Simulation summary

Compound  Case  Functional  Remark  Change in adsorption energy from the clean surface (positive if weaker) [eV]
BH3 adsorbed on the Mo(110) surface with 2.3 preadsorbed Cp ligands per nm²  surface cell area 1.75 nm²  RPBE//rev-vdW-DF2  the same calculation in rev-vdW-DF2 missed its lab check on clean surfaces; the clean surface's cell may differ in width  0.06
Rh(EtCp)(cod) adsorbed on Rh(211) precovered with 7.3 CO per nm²  1.78 nm² cell, cod: 1,5-cyclooctadiene  r2SCAN+rVV10//rev-vdW-DF2  the same calculation in rev-vdW-DF2 missed its lab check on clean surfaces; an adsorbate's ring lies on the surface, and has nearly left its metal; an adsorbed state may be short-lived; the slab's lower magnetic state isn't used  1.15
SiH3* on Si-precovered Ru(10-15), 5.9 Si nm⁻²  surface cell area 1.35 nm²  optB88-vdW//rev-vdW-DF2  the same calculation in rev-vdW-DF2 missed its lab check on clean surfaces; an adsorbed state may be short-lived  0.08
CH3OH adsorbed on Ir(211) precovered with 1.6 (MeCp) per nm²  1.82 nm² cell  rev-vdW-DF2  this method missed its lab check on clean surfaces; the clean surface's cell may differ in width  0.12